formula, symmetry, case, functional, remark, result
trigonal CuNiIr, "P3m1, No. 156", on the lattice of CoNiCu, MVS, -, density of states N(E) averaged over approximately EF ± 0.2 eV 0.713 states/eV per atom; Fermi velocity averaged over the Fermi surface 4.512 10⁵ m/s; spin polarization near the Fermi level -49.90 %; largest local magnetic moment (spin contribution) 0.700 μB
trigonal Ta2TiSi2C5, "P3m1, No. 156", -, HSE06, -, density of states N(E) averaged over approximately EF ± 0.2 eV 0.291 states/eV per atom
trigonal Ru3W2Ta4, "P-3m1, No. 164", -, HSE03, -, density of states N(E) averaged over approximately EF ± 0.2 eV 0.728 states/eV per atom
NiV2Te4, C2/m, -, r²SCAN, -, density of states N(E) averaged over approximately EF ± 0.2 eV 0.746 states/eV per atom
CaRhF6, R-3, -, LDA, -, density of states N(E) averaged over approximately EF ± 0.2 eV 0.923 states/eV per atom; spin polarization near the Fermi level -95.49 %; largest local magnetic moment (spin contribution) 0.526 μB
Eu4SeTe3, R-3m, -, PBEsol+U, -, density of states N(E) averaged over approximately EF ± 0.2 eV 0.028 states/eV per atom; spin polarization near the Fermi level 99.85 %; largest local magnetic moment (spin contribution) 6.734 μB
orthorhombic Pt5Mo, "Cmmm, No. 65", -, LDA, -, density of states N(E) averaged over approximately EF ± 0.2 eV 1.113 states/eV per atom
tetragonal Hf2Si, "I4/mcm, No. 140", -1.2% biaxial strain in the (001) plane, SCAN, -, density of states N(E) averaged over approximately EF ± 0.2 eV 0.403 states/eV per atom
Nb3W2Mo, P2/m, +1.5% uniaxial strain along [001], r2SCAN+SOC, -, density of states N(E) averaged over approximately EF ± 0.2 eV 0.630 states/eV per atom
tetragonal Fe2ZrSi2, "I4/mmm, No. 139", -, LDA+U, -, density of states N(E) averaged over approximately EF ± 0.2 eV 0.740 states/eV per atom
Ni7Ag, Fm-3m, -, OFR2, -, density of states N(E) averaged over approximately EF ± 0.2 eV 1.348 states/eV per atom; spin polarization near the Fermi level -76.19 %; largest local magnetic moment (spin contribution) 0.642 μB
tetragonal PtRu, "P4/mmm, No. 123", on the lattice of FePt, r2SCAN-L, -, density of states N(E) averaged over approximately EF ± 0.2 eV 1.359 states/eV per atom; Fermi velocity averaged over the Fermi surface 4.866 10⁵ m/s
Y2N, P-3m1, -, PBEsol, -, density of states N(E) averaged over approximately EF ± 0.2 eV 1.104 states/eV per atom; Fermi velocity averaged over the Fermi surface 2.610 10⁵ m/s; Drude plasma energy ħω_p averaged over directions 3.588 eV; intraband plasma frequency ωp (E ∥ ab) 3.972 eV; free-carrier plasma energy in the c direction 2.659 eV; orientation-averaged ρλ product 12.12 10⁻¹⁶ Ω m²
monoclinic HfSc2MgN4, "P2/m, No. 10", +2% uniaxial strain along [100], PBEsol, -, density of states N(E) averaged over approximately EF ± 0.2 eV 0.042 states/eV per atom; elastic strain energy 5.136 meV/atom; uniaxial normal stress (compression negative) 7.347 GPa
cubic Cu7Ti, "Fm-3m, No. 225", -, r²SCAN, -, density of states N(E) averaged over approximately EF ± 0.2 eV 0.670 states/eV per atom; spin polarization near the Fermi level 56.79 %; largest local magnetic moment (spin contribution) 0.731 μB
cubic Y3MgN, "Pm-3m, No. 221", +3% biaxial strain in the (001) plane, SCAN, "doubtful: the average over energy may be far from the value at the Fermi level itself, and can even change the other way", density of states N(E) averaged over approximately EF ± 0.2 eV 0.751 states/eV per atom